double perovskite Ba2YSbO6, yttrium on the antimony site
functional: HSE06 hybrid DFT
transition level ε(2−/0) measured from the VBM: 1.11 eV
transition level ε(2−/0) measured down from the CBM: 4.61 eV

Li8PtO6 (space group No. 148), (10-11)-oriented surface, top layer Li, then O
functional: r2SCAN meta-GGA
change in distance of the outermost Li atoms from the slab midplane on relaxation: 0.09 Å

Y2O3 (space group Ia-3), La migration by the interstitial mechanism, bixbyite, charge +3
functional: r2SCAN meta-GGA
migration barrier in all three dimensions: 1.96 eV

CaTiSiO5 (space group C2/c), Si vacancy, in the growth that favours it most
functional: r²SCAN with HSE06 band edges
remark: further charges may be stable
E_form at the VBM (q = -2): 9.45 eV
E_form at the VBM (q = -3): 11.81 eV
E_form at the VBM (q = -4): 13.78 eV

La2OSe2 (space group No. 62), (101)-oriented surface, top layer Se (out of LaSe), then La (out of LaSe) and Se, from the bulk band edges
functional: r²SCAN+rVV10
CBM depth below vacuum: 3.83 eV

1:2 ordered perovskite barium magnesium tantalate, oxygen vacancy, Wyckoff position 6i (0.17, 0.83, 0.68)
functional: DD-RSH-CAM
remark: further charges may be stable
transition level ε(+/2+) measured from the VBM: 4.24 eV
transition level ε(+/2+) measured down from the CBM: 1.86 eV
transition level ε(0/+) measured from the VBM: 5.01 eV
transition level ε(0/+) measured down from the CBM: 1.09 eV

InGa2As3 (space group Cc), C on As's site, site 4a at 0.36 0.41 0.11, in the growth that favours it most
functional: r²SCAN+rVV10 with HSE06 band edges
E_form at the VBM (q = 0): 2.30 eV
E_form at the VBM (q = -1): 2.32 eV

Hg3ZnS4 (space group No. 215), lithium atom occupying a zinc lattice site, growth conditions most conducive to defect formation
functional: r²SCAN+rVV10 with HSE06 band edges
E_form at the VBM (q = +3): 1.59 eV
E_form at the VBM (q = +2): 1.04 eV
E_form at the VBM (q = +1): 0.68 eV
E_form at the VBM (q = -1): 0.96 eV